trigonal Cd$_{2}$ZnS$_{2}$Se [P3m1], (11-20) face, 4.1 Å thick layer / LDA (remark: doubtful: it includes the strain energy of another functional's geometry) / surface formation energy 0.4 J/m²